First-principles data

According to rev-vdW-DF2, CH3 adlayer on the Ru(0001) surface (slab cell with a surface area of 1.02 nm²) has an average adsorption energy per adsorbate at a coverage of 1.0 nm⁻² (negative if bound) of -2.48 eV, an average adsorption energy per adsorbate at a coverage of 2.9 nm⁻² (negative if bound) of -2.44 eV, an average adsorption energy per adsorbate at a coverage of 3.9 nm⁻² (negative if bound) of -2.42 eV, an average adsorption energy per adsorbate at a coverage of 5.9 nm⁻² (negative if bound) of -2.31 eV, an average adsorption energy per adsorbate at a coverage of 6.9 nm⁻² (negative if bound) of -2.28 eV and an average adsorption energy per adsorbate at a coverage of 7.9 nm⁻² (negative if bound) of -2.25 eV.